DFT results

Compound & Case & Method & Remark & Result \\
\hline
the aqueous reaction HCl + Ge(OH)3(OGe(OH)3) → GeCl(OH)3 + Ge(OH)4 & undissociated molecules at 1 mol/L in pure water, no explicit solvent & ωB97M-V/SMD//B3LYP-D4 & checked against only a few measurements & ΔG of reaction (25 °C) -33.8 kJ/mol; E_el(products) − E_el(reactants) -27.5 kJ/mol \\
conversion of H2O2 and GeHF2(GeH3) to H2O and GeHF2(OGeH3) in an aqueous medium & 1 M undissociated species in pure water, implicit solvent only & ωB97M-V/SMD//B3LYP-D4 & checked against only a few measurements & ΔG of reaction (25 °C) -366.8 kJ/mol; E_el(products) − E_el(reactants) -381.5 kJ/mol \\
aqueous reaction HCl + [Si(OH)3(OGa(OH)3)]⁻ → Si(OH)4 + [GaCl(OH)3]⁻ & 1 M undissociated species in pure water, implicit solvent only & r2SCAN-D4/SMD//B3LYP-D4 & checked against only a few measurements & ΔG of reaction (25 °C) -56.6 kJ/mol \\
reaction H2O2 + Ti(OH)3(OSi(OH)3) → Ti(OH)3(OOH) + Si(OH)4 in aqueous solution & 1 M undissociated species in pure water, implicit solvent only & ωB97M-V/C-PCM//B3LYP-D4 & checked against only a few measurements & ΔG of reaction (25 °C) 1.0 kJ/mol \\
conversion of HOCl and Si(OH)(SiH3)3 to HCl and Si(OH)(SiH3)2(OSiH3) in an aqueous medium & 1 M undissociated species in pure water, implicit solvent only & LC-ωPBE-D3(BJ)/SMD//B3LYP-D4 & checked against only a few measurements & ΔG of reaction (25 °C) -425.1 kJ/mol \\
SiF3(OSiH3) + H3PO4 → SiF3(OP(O)(OH)2) + SiH3(OH) in water & 1 M undissociated species in pure water, implicit solvent only & ωB97M-V/SMD//B3LYP-D4 & checked against only a few measurements & ΔG of reaction (25 °C) 25.9 kJ/mol; E_el(products) − E_el(reactants) 24.5 kJ/mol \\
conversion of H2O and GeF(OH)2(SiH3) to GeF(OH)3 and SiH4 in an aqueous medium & 1 M undissociated species in pure water, implicit solvent only & DLPNO-CCSD(T)/CBS//B3LYP-D4 plus ωB97M-V/SMD solvation & checked against only a few measurements & ΔG of reaction (25 °C) -18.7 kJ/mol \\
conversion of HCl and Si(NH2)4 to NH3 and SiCl(NH2)3 in an aqueous medium & 1 M undissociated species in pure water, implicit solvent only & DLPNO-CCSD(T)/CBS//B3LYP-D4 plus ωB97M-V/SMD solvation & checked against only a few measurements & ΔG of reaction (25 °C) -54.5 kJ/mol \\
conversion of Si(OH)(NH2)3 and H2O to NH3 and Si(OH)2(NH2)2 in an aqueous medium & 1 M undissociated species in pure water, implicit solvent only & r2SCAN-D4/SMD//B3LYP-D4 & checked against only a few measurements & ΔG of reaction (25 °C) -52.9 kJ/mol \\
conversion of CH3C(O)OOH and SiHF(SiH3)2 to CH3COOH and SiF(OH)(SiH3)2 in an aqueous medium & 1 M undissociated species in pure water, implicit solvent only & r2SCAN-D4/SMD//B3LYP-D4 & checked against only a few measurements & ΔG of reaction (25 °C) -422.7 kJ/mol \\
reaction H2O2 + Hf(OH)3(OHfF(OH)2) → HfF(OH)2(OOH) + Hf(OH)4 in aqueous solution & 1 M undissociated species in pure water, implicit solvent only & LC-ωPBE-D3(BJ)/SMD//B3LYP-D4 & checked against only a few measurements & ΔG of reaction (25 °C) 6.9 kJ/mol \\
conversion of HF and Si(NH2)(NHSiH3)3 to SiF(NHSiH3)3 and NH3 in an aqueous medium & 1 M undissociated species in pure water, implicit solvent only & PBE0-D3(BJ)/SMD//B3LYP-D4 & checked against only a few measurements; the continuum hydrates HF too weakly & ΔG of reaction (25 °C) -86.0 kJ/mol \\
aqueous reaction HF + H16Si10 (SMILES [SiH2]1[SiH]2[SiH2][SiH]3[SiH2][SiH]1[SiH2][SiH]([SiH2]2)[SiH2]3) → H17FSi10 (SMILES F[SiH2][SiH]1[SiH2][SiH]2[SiH2][SiH2][SiH2][SiH]([SiH2]1)[SiH2]2) & 1 M undissociated species in pure water, implicit solvent only & r2SCAN-D4/SMD//B3LYP-D4 & checked against only a few measurements; the continuum hydrates HF too weakly & ΔG of reaction (25 °C) -58.3 kJ/mol \\
reaction H2O2 + Mo(O)2(OH)(OMo(O)2(OH)) → Mo(O)2(OH)2 + Mo(O)2(OH)(OOH) in aqueous solution & 1 M undissociated species in pure water, implicit solvent only & ωB97M-V/C-PCM//B3LYP-D4 & checked against only a few measurements & ΔG of reaction (25 °C) 11.2 kJ/mol \\
the aqueous reaction H3PO4 + GeCl(OH)3 → HCl + P(O)(OH)2(OGe(OH)3) & undissociated molecules at 1 mol/L in pure water, no explicit solvent & LC-ωPBE-D3(BJ)/SMD//B3LYP-D4 & checked against only a few measurements & ΔG of reaction (25 °C) 30.1 kJ/mol \\
conversion of HF and SiF3(GeH3) to SiF4 and GeH4 in an aqueous medium & 1 M undissociated species in pure water, implicit solvent only & ωB97M-V/SMD//B3LYP-D4 & checked against only a few measurements; the continuum hydrates HF too weakly & ΔG of reaction (25 °C) -112.9 kJ/mol; E_el(products) − E_el(reactants) -106.6 kJ/mol \\